Calculated properties

Calculations on AlCdCuS3(010) in Cm (3.8-Å-thick slab) with PBEsol yield an electron affinity of 3.66 eV.